First-principles data

Formula, Space group, System, Theory, Result
Ir₃ZnB₂, #191, -, r²SCAN, V/N 12.7 Å3/atom
BaBe2N2, I4/mcm, (001) surface, r2SCAN+rVV10, E_surf 1.01 J/m2
NbNiGe, #62, (210) slab, "PET-MAD (on structures that it relaxed, not DFT)", "energy barrier for dissociating gaseous H₂ on the surface from a machine learning force field (MLFF), with structures optimised by the same model 0.00 eV; ΔE‡(H₂* dissociation, MLIP//MLIP) 0.19 eV"
CaRh, #221, (221) slab, r2SCAN+rVV10, work function φ 2.76 eV